* near-interfacial V_O in an amorphous SiO₂/InGaZnO₄ bilayer, both layers amorphous, site with 2 Si and 1 Zn neighbors in amorphous SiO₂, 1.6 Å away from interface 1: r²SCAN (remark: one site in one model; one charge is only metastable; the same calculation in HSE06 missed its lab check) transition level above valence band of amorphous InGaZnO4 (+2/0) 2.22 eV